Simulation summary

| Compound | Symmetry | Theory | Mean atomic volume [Å3/atom] |
|---|---|---|---|
| BiScSe3 | Pnma | r²SCAN+rVV10 | 26 |